First-principles data

- tantalum ruthenium tin germanide (Ta$_2$Ru$_4$SnGe) (I4$_1$/amd): r2SCAN net magnetic moment μ 0.0 μB/atom